TaSbNbAsO10 (space group Amm2); PBEsol (remark: doubtful: it includes the strain energy of another functional's geometry); energy of mixing from Ta2NbAsO10 and Sb2NbAsO10 in the Amm2 structure: -1.712 meV/atom